Computed values

According to DFT (LDA), InGa2As2Sb [P3m1] (biaxially strained by +2% in the (10-10) plane) has an energy relative to the unstrained cell of 7.352 meV/atom and a mean in-plane stress, positive in tension of 2.289 GPa.
According to DFT-PBE, Ta5W5N12 [P321] (remark: doubtful: it includes the strain energy of another functional's geometry) has an energy of formation of -0.64 eV/atom.